Calculated properties

| Compound | Symmetry | Case | Functional | Result |
|---|---|---|---|---|
| MgO | - | under 3 GPa pressure | r2SCAN | electron effective mass m* 0.37 mₑ |
| InN2Y | R-3m | - | PBEsol | elastic-constant Debye temperature TD 483.7 K |
| Na6Cr2O8BrCl | P4mm | - | PET-OMat-S (machine-learned potential) | bulk modulus 31 GPa |
| Pb2S3Sn | Immm | +4.5% biaxial strain in (001), no Poisson relaxation | WC | theoretical band gap 0.0 eV |